Calculated properties

According to r2SCAN on HSE06 geometries, a substitutional C impurity at the Al site complexed with a substitutional Hf impurity at the Al site (CAl–HfAl) in corundum (aluminum(III) oxide) (charge +1, spin 1/2, about C3 symmetry, nucleus: Al with 6 O at 1.84 to 1.96 Å, 2.95 Å from the atom with the most spin, mean of 3 alike) (remark: this charge is never the stable one) has a quadrupole coupling constant C$_Q$(²⁷Al) of 5.23 MHz and a Voronoi atomic spin population ρ of 0.003 electrons.

At the r2SCAN on HSE06 geometries level, a substitutional Y impurity at the Al site complexed with a missing N atom (YAl–VN) in aluminium nitride (charge +2, spin 1/2, about Cs symmetry, nucleus: Al with 4 N at 1.86 to 1.91 Å, 2.92 Å from the atom with the most spin, mean of 2 alike) shows a quadrupole coupling constant C$_Q$(²⁷Al) of -3.77 MHz and a Voronoi atomic spin population ρ of 0.004 electrons.